Computed values

[PBEsol+DMFT] MnFeB2 (Amm2): largest long-lived d-shell local moment in the paramagnetic state = 1.468 Bohr magnetons, instantaneous d-shell moment (maximum over sites) = 2.343 Bohr magnetons
[PBEsol+DMFT] kotulskite (palladium monotelluride): largest long-lived d-shell local moment in the paramagnetic state = 0.031 Bohr magnetons, instantaneous d-shell moment (maximum over sites) = 0.746 Bohr magnetons, quasi-particle mass in units of the bare band mass = 1.031
[PBEsol+DMFT] MoVN (P4/nmm), with the lattice vectors of NbMoN: largest long-lived d-shell local moment in the paramagnetic state = 0.476 Bohr magnetons, instantaneous d-shell moment (maximum over sites) = 1.870 Bohr magnetons, quasi-particle mass in units of the bare band mass = 1.484
[PBEsol+DMFT] CoAl7 (Fm-3m), on the lattice of CoPd7: largest long-lived d-shell local moment in the paramagnetic state = 0.181 Bohr magnetons, instantaneous d-shell moment (maximum over sites) = 1.365 Bohr magnetons, quasi-particle mass in units of the bare band mass = 1.145
[PBEsol+DMFT] Ru2CuAl3 (P2/m): largest long-lived d-shell local moment in the paramagnetic state = 0.058 Bohr magnetons, instantaneous d-shell moment (maximum over sites) = 1.351 Bohr magnetons, quasi-particle mass in units of the bare band mass = 1.079
[PBEsol+DMFT] Mn₂B (dimanganese boride) (I4/mcm): largest long-lived d-shell local moment in the paramagnetic state = 0.369 Bohr magnetons, instantaneous d-shell moment (maximum over sites) = 1.976 Bohr magnetons, quasi-particle mass in units of the bare band mass = 1.464
[PBEsol+DMFT] NiNa₂O₂ (P-3m1): largest long-lived d-shell local moment in the paramagnetic state = 1.664 Bohr magnetons, instantaneous d-shell moment (maximum over sites) = 1.785 Bohr magnetons, quasi-particle mass in units of the bare band mass = 3.442
[PBEsol+DMFT] Ni₂Y₂Te (P-6m2), -1% equibiaxial strain in (0001): largest long-lived d-shell local moment in the paramagnetic state = 0.110 Bohr magnetons, instantaneous d-shell moment (maximum over sites) = 1.012 Bohr magnetons, quasi-particle mass in units of the bare band mass = 1.235
[PBEsol+DMFT] ScMnNi2 (P4/mmm): largest long-lived d-shell local moment in the paramagnetic state = 3.484 Bohr magnetons, instantaneous d-shell moment (maximum over sites) = 3.640 Bohr magnetons
[PBEsol+DMFT] LiZrRuAs (F-43m): largest long-lived d-shell local moment in the paramagnetic state = 0.047 Bohr magnetons, instantaneous d-shell moment (maximum over sites) = 1.446 Bohr magnetons
[PBEsol+DMFT] V₂MoS₆ (R-3), +2.4% [11-20] uniaxial strain: largest long-lived d-shell local moment in the paramagnetic state = 0.410 Bohr magnetons, instantaneous d-shell moment (maximum over sites) = 1.858 Bohr magnetons, quasi-particle mass in units of the bare band mass = 1.336
[PBEsol+DMFT] Ni₅Pt (P2/m): largest long-lived d-shell local moment in the paramagnetic state = 0.345 Bohr magnetons, instantaneous d-shell moment (maximum over sites) = 1.051 Bohr magnetons, quasi-particle mass in units of the bare band mass = 2.150
[PBEsol+DMFT] δ′-NbN (P63/mmc), +1% biaxial strain in the (11-20) plane: largest long-lived d-shell local moment in the paramagnetic state = 0.000 Bohr magnetons, instantaneous d-shell moment (maximum over sites) = 1.566 Bohr magnetons, quasi-particle mass in units of the bare band mass = 1.075
[PBEsol+DMFT] chi-Co₃W, -3% (0001) biaxial strain, out-of-plane dimension fixed: largest long-lived d-shell local moment in the paramagnetic state = 0.201 Bohr magnetons, instantaneous d-shell moment (maximum over sites) = 1.435 Bohr magnetons, quasi-particle mass in units of the bare band mass = 1.464
[PBEsol+DMFT] CoMn (Pm-3m): largest long-lived d-shell local moment in the paramagnetic state = 3.246 Bohr magnetons, instantaneous d-shell moment (maximum over sites) = 3.475 Bohr magnetons
[PBEsol+DMFT] Sc2TiS4 (Cmmm): largest long-lived d-shell local moment in the paramagnetic state = 0.623 Bohr magnetons, instantaneous d-shell moment (maximum over sites) = 1.607 Bohr magnetons, quasi-particle mass in units of the bare band mass = 1.493
[PBEsol+DMFT] Ga₄Mn (Im-3m), +2% (001) biaxial strain, out-of-plane dimension fixed: largest long-lived d-shell local moment in the paramagnetic state = 0.749 Bohr magnetons, instantaneous d-shell moment (maximum over sites) = 2.054 Bohr magnetons, quasi-particle mass in units of the bare band mass = 1.776
[PBEsol+DMFT] Ti6GaSb (Pm-3): largest long-lived d-shell local moment in the paramagnetic state = 0.314 Bohr magnetons, instantaneous d-shell moment (maximum over sites) = 1.685 Bohr magnetons, quasi-particle mass in units of the bare band mass = 1.326
[PBEsol+DMFT] InRhF6 (R-3): largest long-lived d-shell local moment in the paramagnetic state = 0.025 Bohr magnetons, instantaneous d-shell moment (maximum over sites) = 0.779 Bohr magnetons
[PBEsol+DMFT] CuCo₃Ti₄ (Pmmm), +4.5% [100]/[010] shear strain: largest long-lived d-shell local moment in the paramagnetic state = 0.424 Bohr magnetons, instantaneous d-shell moment (maximum over sites) = 1.651 Bohr magnetons, quasi-particle mass in units of the bare band mass = 1.513
[PBEsol+DMFT] SnRhZrLi (F-43m), -2.25% equibiaxial strain in (001): largest long-lived d-shell local moment in the paramagnetic state = 0.000 Bohr magnetons, instantaneous d-shell moment (maximum over sites) = 1.186 Bohr magnetons
[PBEsol+DMFT] L10 PtV: largest long-lived d-shell local moment in the paramagnetic state = 0.350 Bohr magnetons, instantaneous d-shell moment (maximum over sites) = 1.941 Bohr magnetons, quasi-particle mass in units of the bare band mass = 1.397
[PBEsol+DMFT] ordered Cd₀.₅Zn₀.₅CuO₂ (P-42m): largest long-lived d-shell local moment in the paramagnetic state = 0.872 Bohr magnetons, instantaneous d-shell moment (maximum over sites) = 0.947 Bohr magnetons
[PBEsol+DMFT] AlTi₂LaC (P4/mmm): largest long-lived d-shell local moment in the paramagnetic state = 0.328 Bohr magnetons, instantaneous d-shell moment (maximum over sites) = 1.608 Bohr magnetons, quasi-particle mass in units of the bare band mass = 1.339
[PBEsol+DMFT] VF₃ (vanadium(III) fluoride) (Pm-3m): largest long-lived d-shell local moment in the paramagnetic state = 1.958 Bohr magnetons, instantaneous d-shell moment (maximum over sites) = 2.078 Bohr magnetons
[PBEsol+DMFT] Al₂Mo (P4/mmm): largest long-lived d-shell local moment in the paramagnetic state = 0.128 Bohr magnetons, instantaneous d-shell moment (maximum over sites) = 1.736 Bohr magnetons, quasi-particle mass in units of the bare band mass = 1.136
[PBEsol+DMFT] Mn₂SrNAs (Cmcm), with the lattice vectors of CaMn₂NAs: largest long-lived d-shell local moment in the paramagnetic state = 2.210 Bohr magnetons, instantaneous d-shell moment (maximum over sites) = 2.857 Bohr magnetons
[PBEsol+DMFT] GaNb₂Sb₃ (P-4m2): largest long-lived d-shell local moment in the paramagnetic state = 0.111 Bohr magnetons, instantaneous d-shell moment (maximum over sites) = 1.734 Bohr magnetons, quasi-particle mass in units of the bare band mass = 1.083
[PBEsol+DMFT] BiNiIn₂AgSb (C2), at 2 GPa: largest long-lived d-shell local moment in the paramagnetic state = 0.051 Bohr magnetons, instantaneous d-shell moment (maximum over sites) = 0.961 Bohr magnetons, quasi-particle mass in units of the bare band mass = 1.128
[PBEsol+DMFT] Rh₃CaSiGe (P-6m2): largest long-lived d-shell local moment in the paramagnetic state = 0.000 Bohr magnetons, instantaneous d-shell moment (maximum over sites) = 1.117 Bohr magnetons, quasi-particle mass in units of the bare band mass = 1.067
[PBEsol+DMFT] Hf4CoMg (P4/mmm): largest long-lived d-shell local moment in the paramagnetic state = 0.478 Bohr magnetons, instantaneous d-shell moment (maximum over sites) = 1.502 Bohr magnetons, quasi-particle mass in units of the bare band mass = 1.429
[PBEsol+DMFT] Mo2BP (P63/mmc): largest long-lived d-shell local moment in the paramagnetic state = 0.086 Bohr magnetons, instantaneous d-shell moment (maximum over sites) = 1.724 Bohr magnetons, quasi-particle mass in units of the bare band mass = 1.096